When LaP3Y2 [#71] is calculated with r2SCAN, the field gradient Vzz (La) is -3.51 ×10²¹ V/m², the field gradient's asymmetry (La) is 0.18, the quadrupole coupling size (La) is 17.5 MHz, the highest NQR line (La) is 3.73 MHz, the field gradient Vzz (Y) is 1.58 ×10²¹ V/m² and the field gradient's asymmetry (Y) is 0.04.